DFT results

Crystal	Case	Functional	Remark	Result
short-circuited Ir(110)/Hf<sub>0.5</sub>Zr<sub>0.5</sub>O<sub>2</sub>(100)/Ir(110) capacitor with a tetragonal (P42/nmc) film	8 cation planes thick, ordered alloy, clamped to the polar phase's lattice, pseudocubic indices, fourfold axis in the plane along the polar phase's long axis, fcc Ir strained to fit the film, abrupt single-domain model, at the wider of its two interfaces	r2SCAN+rVV10	not checked against measurements; the film reconstructed here	distance from the film's outermost cations to the electrode's first plane 2.72 Å; buckling of the electrode's first plane 0.32 Å; Bader charge of the nearer half of the electrode -0.03 e/nm²; mean Bader charge of the film's outermost O -1.18 e; greatest height of the film's O beyond its outermost cations 0.99 Å
zero-bias junction of FE Hf<sub>0.5</sub>Zr<sub>0.5</sub>O<sub>2</sub>(001) (Pca2_1) with N-terminated TiN(111) on both sides	8 cation planes thick, ordered alloy, rock-salt TiN strained to fit the film, abrupt single-domain model, polarization counted from cubic fluorite, with 1 O removed for each outermost cation at its top interface, polarized away from the top interface, at the interface that the polarization points toward	r2SCAN+rVV10	not checked against measurements; the film reconstructed here	distance from the film's outermost cations to the electrode's first plane 2.10 Å; buckling of the electrode's first plane 0.14 Å; Bader charge of the nearer half of the electrode -3.62 e/nm²; mean Bader charge of the film's outermost O -1.26 e; greatest height of the film's O beyond its outermost cations 0.48 Å
metal–ferroelectric–metal stack (P4mm PbZr<sub>0.5</sub>Ti<sub>0.5</sub>O<sub>3</sub> (001) film, CoAl (001) electrodes with Co termination, short-circuited)	17 cation planes thick, ending in PbO, ordered alloy, CsCl-type CoAl strained to fit the film, abrupt single-domain model, at the interface that the polarization points toward	r2SCAN+rVV10	not checked against measurements	distance from the film's outermost cations to the electrode's first plane 2.18 Å; buckling of the electrode's first plane 0.36 Å; Bader charge of the nearer half of the electrode 0.01 e/nm²; mean Bader charge of the film's outermost O -1.22 e; greatest height of the film's O beyond its outermost cations 0.02 Å
shorted capacitor of wurtzite AlN (0001) on Pt(111) and under Ti-ended TiN(111)	8 cation planes thick, fcc Pt and rock-salt TiN strained to fit the film, abrupt single-domain model, polarized away from the top interface, at the interface that the polarization points toward	r2SCAN+rVV10	not checked against measurements	distance from the film's outermost cations to the electrode's first plane 2.36 Å; buckling of the electrode's first plane 0.16 Å; Bader charge of the nearer half of the electrode -6.97 e/nm²; mean Bader charge of the film's outermost N -2.36 e; greatest height of the film's N beyond its outermost cations -0.65 Å
shorted metal-ferroelectric-metal structure of Pca2_1 Hf<sub>0.5</sub>Zr<sub>0.5</sub>O<sub>2</sub>(001) with Mo(110) as top and bottom electrodes	8 cation planes thick, ordered alloy, bcc Mo strained to fit the film, single domain, polarization counted from cubic fluorite, with Sn in place of all the outermost cations at its top interface, polarized toward the top interface, at the interface that the polarization points away from	r2SCAN+rVV10	not checked against measurements; an interface reacted	distance from the film's outermost cations to the electrode's first plane 2.79 Å; buckling of the electrode's first plane 0.27 Å; Bader charge of the nearer half of the electrode 3.10 e/nm²; mean Bader charge of the film's outermost O -1.25 e; greatest height of the film's O beyond its outermost cations 1.48 Å